formula  symmetry  functional  formation energy [eV per atom]
ordered Ga0.8Al0.2As0.2Sb0.8  R3m, no. 160  HSE  -0.28